Simulation summary

With r2SCAN+rVV10 with HSE06 band edges, we obtain for Fm-3m Au(100) on Pn-3m SiC2N4(100) (remark: this method failed a lab check: a barrier's change between two metals on one substrate) an electron barrier of 3.74 eV and a hole barrier of 1.83 eV.

Calculations on Ni3Si on Ge(001) with r2SCAN with HSE06 band edges yield an electron barrier of 0.625 eV and a hole barrier of 0.0277 eV.

With r2SCAN+rVV10 with HSE06 band edges, we obtain for CsCl-type HoRh(110) on orthorhombic HfGeTe₄(010) (remark: this method failed a lab check: a barrier's change between two metals on one substrate; 4f levels left out) an electron barrier of 0.271 eV and a hole barrier of 0.381 eV.

With r2SCAN+rVV10 with HSE06 band edges, we obtain for the RhTe₂/PtSe₂ monolayer contact (remark: this method failed a lab check: a barrier's change between two contacts, against spectra) an electron barrier of 0.832 eV and a hole barrier of 0.910 eV.

Calculations on the Nb(110)/MoSSe monolayer (S side down) contact with r2SCAN+rVV10 with HSE06 band edges (remark: the sheet didn't stay whole; this method failed a lab check: a barrier's change between two contacts, against spectra) yield an electron barrier of 0.643 eV and a hole barrier of 1.30 eV.

Calculations on cubic FeRh(100) on cubic NaBr(100) with r2SCAN+rVV10 with HSE06 band edges (remark: this method failed a lab check: a barrier's change between two metals on one substrate) yield an electron barrier of 1.25 eV and a hole barrier of 4.08 eV.

With r2SCAN+rVV10 with HSE06 band edges, we obtain for face-centered cubic Au(111) on hexagonal InGaO₃(0001) (remark: this method failed a lab check: a barrier's change between two metals on one substrate) an electron barrier of -0.0888 eV and a hole barrier of 3.39 eV.

Calculations on Cr3Si on AlGaSb2(110) with r2SCAN with HSE06 band edges (remark: this method failed a lab check: a barrier's change between two contacts on one III–V crystal; this method failed a lab check: a barrier's change between two nitrides or other such compounds on Si or Ge) yield an electron barrier of 0.328 eV and a hole barrier of 0.520 eV.

Calculations on Pnnm CuSe2(010) on Cc Cu2GeS3(010) with r2SCAN+rVV10 with HSE06 band edges (remark: this method failed a lab check: a barrier's change between two metals on one substrate) yield an electron barrier of 0.662 eV and a hole barrier of 0.568 eV.

With r2SCAN+rVV10 with HSE06 band edges, we obtain for body-centered cubic V(100) on cubic RuSi(100) (remark: this method failed a lab check: a barrier's change between two metals on one substrate) an electron barrier of 0.427 eV and a hole barrier of 0.269 eV.

Calculations on amorphous Zr0.9Ta0.1O2.05 on GaN with r2SCAN with hybrid band edges (remark: a learned potential made the glass; this method failed a lab check: barrier for electrons) yield an electron barrier of 1.28 eV.

Calculations on orthorhombic Nb₃B₄(001) on hexagonal AlN(112̄0), fit 2 with r2SCAN+rVV10 with HSE06 band edges (remark: this method failed a lab check: a barrier's change between two metals on one substrate) yield an electron barrier of 2.42 eV and a hole barrier of 3.23 eV.

Calculations on monolayer WSSe (S side down) on NbSe2 with r2SCAN+rVV10 with HSE06 band edges (remark: this method failed a lab check: a barrier's change between two contacts, against spectra) yield an electron barrier of 1.45 eV and a hole barrier of 0.479 eV.

With r2SCAN+rVV10 with HSE06 band edges, we obtain for monoclinic Nb₆C₅(111̄) on high-temperature BaGeO₃(001), fit 2 (remark: this method failed a lab check: a barrier's change between two metals on one substrate) an electron barrier of 0.504 eV and a hole barrier of 5.00 eV.

With r2SCAN+rVV10 with HSE06 band edges, we obtain for face-centered cubic Al(110) on orthorhombic inverse perovskite Sr₃SiO(100) (remark: this method failed a lab check: a barrier's change between two metals on one substrate) an electron barrier of 0.670 eV and a hole barrier of 0.0133 eV.

With r2SCAN+rVV10 with HSE06 band edges, we obtain for 3C-Ag(110) on rhombohedral SrCN₂(011̄2) (remark: this method failed a lab check: a barrier's change between two metals on one substrate) an electron barrier of 2.23 eV and a hole barrier of 2.18 eV.